{"formula": "Al(N(CH3)2)2(acac) on Al/Sc-terminated Al3Sc(111)", "case": "acac: acetylacetonate", "xc": "RPBE//rev-vdW-DF2", "remark": "the same calculation in rev-vdW-DF2 missed its lab check", "adsorption energy (negative if bound) [eV]": 0.55, "formation energy (against Al(s), CH4(g), H2O(g), NH3(g) and H2(g)) [eV]": 9.42}
{"formula": "hexafluorobutadiene adsorbed on bare W(110)", "case": "intact molecule, surface coverage 0.88 nm^-2", "xc": "r²SCAN+rVV10", "remark": "this method missed its lab check; at best metastable, as a reacted form is lower in r2SCAN+rVV10", "adsorption energy (negative if bound) [eV]": -3.18}
{"formula": "Si(100)-(2×1) with one OH and one H on each dimer (OH all on the same side of the row) and adsorbed N2H4", "case": "intact molecule, surface coverage 0.85 nm^-2", "xc": "rev-vdW-DF2//r²SCAN+rVV10", "remark": "not checked against measurements", "adsorption energy (negative if bound) [eV]": -0.82}
{"formula": "TiCl4 adsorbed on GaN(0001), with NH2 on three in four of the top Ga atoms and NH3 on the rest", "case": "coverage 0.95 per nm², intact", "xc": "RPA@PBEsol//r²SCAN+rVV10", "remark": "not checked against measurements; the slab has an unscreened polarization field", "adsorption energy (negative if bound) [eV]": -0.31}
{"formula": "EtNH2 adsorbed on bare α-Al2O3(0001)", "case": "coverage 0.73 per nm², intact", "xc": "RPBE-D3//r²SCAN+rVV10", "adsorption energy (negative if bound) [eV]": -1.95}
{"formula": "adsorbed BrF3 on alpha-cristobalite SiO2(101), 4.9 single SiOH/nm²", "case": "intact molecule, surface coverage 0.61 nm^-2", "xc": "HSE06-D3//r²SCAN+rVV10", "remark": "the same calculation in r2SCAN+rVV10 missed its lab check", "adsorption energy (negative if bound) [eV]": -0.83}
{"formula": "NH2 adsorbed on hydroxylated wurtzite ZnO(10-10), with 3.0 terminal OH, 3.0 bridging OH and 3.0 H2O per nm²", "case": "coverage 0.75 per nm², intact", "xc": "HSE06-D3//r²SCAN+rVV10", "remark": "not checked against measurements", "adsorption energy (negative if bound) [eV]": -0.24}
{"formula": "clean amorphous InGaZnO4 with adsorbed BCl3", "case": "intact molecule, surface coverage 0.86 nm^-2", "xc": "RPBE-D3//r²SCAN+rVV10", "remark": "not checked against measurements; partly dissociated, with a bond stretched by over 18%; one small patch, and a learned potential made the glass; at best metastable, as a reacted form is lower in r2SCAN+rVV10", "adsorption energy (negative if bound) [eV]": -1.82}